| compound | space group | functional | hole conductivity effective mass (directional harmonic mean) [m₀] |
|---|---|---|---|
| CaSe2 | Pna2_1, orthorhombic | r²SCAN | 0.455 |